Simulation summary

We ran PBEsol on the band of the torsion of OH bonded to Si (one mode per cell) at the reacting site after the step Hf-O-H* + SiMe3(NMe2) → Hf-O-SiMe3* + HNMe2 (earlier: HfCl4 binds at O-H and loses Cl as HCl, then H2O replaces the grafted group's Cl with OH, releasing HCl (three times)) on α-cristobalite SiO2(101) with 4.9 single silanols per nm² (1.6 nm² cell) (remark: not checked against measurements; another conformer than in r2SCAN+rVV10; a dipole slope is far from the other methods'; the product may have lower forms) and found that its per-cell infrared absorption intensity for light polarized normal to the surface is 2.6 km/mol.